Formula; Symmetry; System; Functional; Remark; Result
monoclinic Ti6C5; C2/m; -; r2SCAN meta-GGA; -; formation energy from the elements -1.0 eV per atom
orthorhombic VW2GeSi5; Fmm2; (010) facet, 20.4 Å film; HSE06 hybrid DFT; doubtful: it includes the strain energy of another functional's geometry; surface energy σ 2.7 J/m2
BaAuAl2Ge; I4mm; Si substituting for Ge, 1 in 5; r2SCAN meta-GGA; -; "lattice constant a 4.441 Å; unit-cell parameter c 11.32 Å; doped-site bond distance d_avg, averaged over the 5 nearest neighbours 2.697 Å; ΔV/V (per-atom volumes) -0.608 %"
monoclinic YSc4In3N8; C2/m; neutral V_N (next to 1 In and 5 Sc), 32-atom cell, from the pure elements; BEEF-vdW; doubtful: it includes the strain energy of another functional's geometry; E_form 3.0 eV
tetragonal Co2PtNi; I4/mmm; (100) facet, 5.4 Å film; r2SCAN meta-GGA; -; work function φ 4.8 eV
monoclinic ordered Sc0.125Ga0.125Al0.75N; Pm; neutral V_Al (site 5 of 6), 32-atom cell; revPBE0; doubtful: the moment doesn't fit the electron count, so bands are partly filled on this k-mesh; "calculated largest energy gap near the Fermi level 2.016 eV; calculated occupied-unoccupied gap 0.000 eV; net spin magnetic moment per cell 2 μB; highest spin magnetic moment among all atomic sites 0.558 μB"
orthorhombic Hf3GaN; Cmcm; -; r2SCAN meta-GGA; -; "lattice constant a 3.341 Å; b 11.23 Å; unit-cell parameter c 8.703 Å; mass per unit volume 12.60 g/cm³; average nearest-neighbor distance 2.351 Å; shortest interatomic distance d_min 2.246 Å"
orthorhombic Mg8Pt2Bi3; Cmmm; (110) facet, 15.3 Å film; HSE06 hybrid DFT; -; DOS near EF (about ±0.2 eV) 0.302 states/eV per atom
Cd2Zn4S2Te3Se; Cm; -; vdW-DF-C09; -; volume 27 Å^3/atom
Zn4STe3; P3m1; Sb substituting for Te (site 2 of 3), 1 in 12; DFT (PBEsol); -; ΔE_sub 1.3 eV
triclinic H4CdCN2OCl2; P-1; Br_Cl (2-fold site), 1 in 8; DD-RSH-CAM; -; "calculated largest energy gap near the Fermi level 7.276 eV; calculated occupied-unoccupied gap 7.276 eV"
hexagonal Y6GaSb2; P-62m; -; PET-OMat-S (machine-learned potential); -; volume 28 Å^3/atom
Ba2MgMoO6; Fm-3m; Zn substituting for Mg, 1 in 4; DFT (PBEsol); -; ΔE_sub 3.0 eV
tetragonal CuSn4; P4/nbm; (100) facet, 9.4 Å film; r2SCAN meta-GGA; -; surface energy σ 0.5 J/m2
AlB2-type scandium diboride; -; (10-11) facet, 12.8 Å film; r2SCAN meta-GGA; -; DOS near EF (about ±0.2 eV) 0.261 states/eV per atom
CoGeTe; Pbca; (001) surface, 11.0 Å film; MACE-MPA-0 (machine-learned potential); -; surface energy σ 0.4 J/m2